trigonal Cu2Pt [P-3m1], (10-10)-oriented surface, 9.2 Å thick film; HSE12s; work function: 4.82 eV
monoclinic CrV3W [C2/m], (001)-oriented surface, 5.8 Å thick film; PBEsol; work function: 3.91 eV
Hf2Se6Ti, neutral Hf on the Ti site in a sheet, 36-atom host supercell; PBEsol; work function: 5.23 eV
La2PPd6, (0001) film, approximately 11 Å thick, indexed in the ordered unit cell, with Pt on the outermost Pd sites; r²SCAN; work function: 4.44 eV
BaAuGa2 [Cmcm], (001) surface, 14.4 Å film; WC; work function: 2.77 eV
tetragonal GeSY [I4/mmm], (100)-oriented surface, 7.5 Å thick film; r²SCAN; work function: 4.78 eV
AlB2-type tantalum diboride, (10-11)-oriented surface, 12.4 Å thick film; HISS; work function: 4.41 eV; vs lab value: TaB2 (P6/mmm): work function 4.09 eV (298 K)
orthorhombic HfPdSi2 [Pmc21], (010)-oriented surface, 13.9 Å thick film; EV93; work function: 3.06 eV
trigonal HfInNTi [P-3m1], (10-10)-oriented surface, 8.2 Å thick film; optB88-vdW; work function: 3.89 eV
tetragonal CuGaHf4 [P4/mcc], (101)-oriented surface, 4.0 Å thick film; PBEsol; work function: 3.82 eV
Ni2CuSb [Fm-3m], (110) surface, 10.4 Å film; MS-B86bl; work function: 4.53 eV
MgY2Au [P4/mmm], (110) surface, 5.2 Å film; HSE06; work function: 3.40 eV
Hg2Yb, (11-20) film, thickness ≈ 10 Å; PBEsol; work function: 3.93 eV
Ru2CoNi [P-6m2], (11-20) surface, 5.2 Å film; PBEsol; work function: 4.50 eV
orthorhombic CoNi2Te2 [Ibam], (010)-oriented surface, 5.2 Å thick film; PBEsol; work function: 4.37 eV
tetragonal AgCuSb [P4/nmm], (100)-oriented surface, 12.5 Å thick film; r2SCAN+SOC; work function: 4.71 eV
orthorhombic tungsten digermanide [Pnma], (001)-oriented surface, 4.3 Å thick film; r²SCAN; work function: 4.80 eV
Au3Ba4, (10-11) film, thickness of about 9 Å, with substitution of the outermost Ba by Sr; HSE06; work function: 2.68 eV
Au3CuHf2, (110) film, thickness ≈ 7 Å; HSE06; work function: 4.45 eV
Heusler YCu2In [Fm-3m], (110) surface, 4.6 Å film; r²SCAN; work function: 3.38 eV
monoclinic Fe6Ni2Pt [C2/m], (001)-oriented surface, 10.5 Å thick film; PBEsol; work function: 4.55 eV
Pd6Al5 [Immm], (001) surface, 6.4 Å film; HSE06; work function: 4.79 eV
CsCl-type AlOs, (110)-oriented surface, 8.5 Å thick film; LDA; work function: 5.14 eV
cubic AlCoRuTi [F-43m], (110)-oriented surface, 8.3 Å thick film; LDA; work function: 4.77 eV
monoclinic S6Se2Sn3Ta [Pm], sheet, 2 ML; r2SCAN+D3(BJ) (remark: doubtful); work function: 5.42 eV
tetragonal GaGe2Sb [I-42d], (110)-oriented surface, 4.2 Å thick film; PBEsol; work function: 4.62 eV
orthorhombic CuFePd3 [Cmcm], (001)-oriented surface, 7.7 Å thick film; LDA; work function: 5.18 eV
O4TaTi, (010) film, approximately 11 Å thick, indexed in the ordered unit cell, with Se on the outermost O sites; PBEsol; work function: 4.82 eV
triclinic ClCuI [P-1], (100)-oriented surface, 8.1 Å thick film; r²SCAN; work function: 6.40 eV
orthorhombic FeZn2 [Cmcm], (001)-oriented surface, 12.6 Å thick film; PBEsol; work function: 4.76 eV
Ta5Mo2, (0001) film, about 13 Å thick ({111} on the underlying cubic axes), with V for the outermost Ta; MS0 (remark: doubtful); work function: 3.79 eV
Hf2Se6Ta, sheet; vdW-DF2; work function: 5.22 eV